DFT results

RbTaCl6 in C2/m by BLYP+U => theoretical band gap 2.48 eV
PtNi5Si6 in Pmm2 by PET-OMat-S (machine-learned potential) (remark: doubtful; without LO-TO splitting) => ω_max(Γ) 408 cm-1
Cs3H2F in P-3m1 by DFT-LDA => hole effective mass (harmonic mean over directions) 1.470 mₑ, median photon energy of the optical transitions 7.676 eV
Ta2Ti2WRu3 in P4mm by GGA-PBEsol => c33 420.1 GPa, c44 78.01 GPa, Hill-averaged Poisson ratio 0.332, longitudinal acoustic velocity (polycrystalline average) 5.322 km s⁻¹, transverse elastic wave velocity in the polycrystal 2.668 km s⁻¹, ΘD (elastic) 359.9 K
TlIBr6 in P-1 by r2SCAN meta-GGA (remark: doubtful) => electron effective mass m* 0.93 mₑ
C6H22Br4N2Sn in P-1, at 3 GPa by PET-MAD-S 1.6+D3(BJ) (machine-learned potential) => atomic volume 9.7 Å³ per atom
Cu3Ag2Sn in Amm2 by BEEF-vdW (remark: doubtful: it includes the strain energy of another functional's geometry) => E_form 0.09 eV atom⁻¹
NiPtF6 in R-3 by r2SCAN meta-GGA => net spin moment 0.25 μB per atom [experimental value: saturation moment per atom = 0.136 μB (LiSbF6 type, 4.2 K, magnetization vs 1/H)]
ZrSn2S4Se2 in C2/m by r²SCAN+D3(BJ) => atomic volume 24.1 Å³ per atom
MgBe3Se4 in P-43m by r2SCAN meta-GGA => frequency of the lowest Γ-point optical mode (negative values denote imaginary frequencies) 115.9 cm-1
SbP5 in Cm by r²SCAN+D3(BJ) => atomic volume 20.5 Å³ per atom
CaCd3Se2Te2 in P3m1 by GGA-PBEsol (remark: without LO-TO splitting) => ω_max(Γ) 230 cm-1
hcp aluminum in P63/mmc, +3.6% shear deformation between [0001] and [11-20] by r2SCAN meta-GGA => near-Fermi-level density of states (DOS, window half-width ≈ 0.2 eV) 0.387 states/eV per atom, Fermi velocity averaged over the Fermi surface 14.90 10⁵ m/s
Na4C4P3N in Fmm2, ordered variant in C2 by GGA-PBEsol => total-energy difference E − E(ordered Fmm2) -2.434 meV per atom
MnCo4Pd in P2/m by r2SCAN meta-GGA => atomic volume 12.2 Å³ per atom
CoAuAgIn in F-43m by BLYP (remark: not the ground state) => net spin moment 0.35 μB per atom
CdZn3Se4 in I-42m by GGA-PBEsol => theoretical density 5.459 g/cm^3, avg. NN distance rNN 2.466 Å, a-axis length 5.754 Å, cell parameter along the c axis 11.47 Å, mean Se-site bond distance (CN = 4) 2.491 Å
Ba2AgTl4Al3 in P-4m2 by HSEsol => theoretical band gap 0.00 eV
TiNiAl in P63/mmc by PET-OMat-S (machine-learned potential) => E_form -0.51 eV atom⁻¹
Pd6Se in R-3m, +1% axial strain in the [1-100] direction by r2SCAN meta-GGA => strain energy -0.005 meV per atom, uniaxial stress σ (positive in tension) 0.025 GPa
FeIrMnGa in F-43m by HSE06 hybrid DFT => theoretical band gap 0.00 eV
Ca2In3Cu2 in C2/m by r2SCAN meta-GGA => atomic volume 22.5 Å³ per atom
Hf4GaGeSi2 in P-6m2 by OFR2 => E_form -0.47 eV atom⁻¹
graphite (carbon) in P63/mmc, +1.5% axial strain in the [1-100] direction by rVV10 => reflectivity at 589 nm 27.68 %, index of refraction at 589 nm 2.538, extinction coefficient at 589 nm 1.233, index of refraction at 193 nm 0.978, extinction coefficient at 193 nm 0.361 [experimental value: unstrained C (graphite, P63/mmc): refractive index = 2.5 (at 589 nm)]